Simulation summary

With HISS, we obtain for Ga4Al2P3Sb3 (P3m1) a theoretical largest Eg near the Fermi energy of 0.470 eV and a theoretical energy gap between occupied and unoccupied states of 0.470 eV.
Calculations on the AgAu2Mn (100) surface (I-4m2) (6.0 Å film) with DFT-LDA yield an E_vac − EF of 4.82 eV.